Calculated properties

CrMnO6Te [C2/c, No. 15] was studied in r2SCAN+U shifted to the HSE06 gap, where its refractive index at long wavelengths equals 2.61, its electronic permittivity equals 6.81, its refractive index at 589 nm equals 2.24, its birefringence at long wavelengths equals 0.299, its birefringence at 589 nm equals 0.614 and its onset of direct absorption at 1 per μm equals 1.50 eV.